Computed values

SrLaMgRuO6 (Pc), (11-1) surface
functional: r²SCAN
remark: may be polar
specific surface energy: 1.5 J/m^2

V2SiO5 (I41/amd, no. 141)
functional: HSE
phonon MFP at 50% of cumulative κL at 300 K from the HSE06 Boltzmann transport equation: 21.1 nm
four-phonon scattering fraction for heat-carrying phonons at 300 K (BTE, HSE06): 5.6 %

ordered ZnTe0.25S0.75 (Pmn21, no. 31)
functional: r²SCAN+rVV10
lattice thermal conductivity along the most conductive direction at 300 K (BTE, r2SCAN): 17.49 W/(m K)

NaCd2 (P6/mmm), wavelength: 633, thickness: 10
functional: PBEsol, for the best-conducting or the mean polarisation
lowest plasmon energy for the most conductive or the average polarisation: 7.62 eV